DFT results

1. bixbyite yttrium(III) oxide, pair made of a Ca substitutional on Y and a Si substitutional on Y, charge -1, spin 1/2, on the Y site with 6 O at a mean 2.28 Å and the Y site with 6 O at a mean 2.28 Å, about C1 symmetry, nucleus: Y with 6 O at 2.20 to 2.66 Å, with the most spin: r2SCAN on HSE06 geometries (remark: hardly checked against measurements for such a metal; this charge is never the stable one; the orbital term is left out, and may be large; the isotropic part lacks core polarization) isotropic ⁸⁹Y hyperfine coupling a -79.1 MHz, axial ⁸⁹Y hyperfine coupling b (A∥ = a + 2b) -4.39 MHz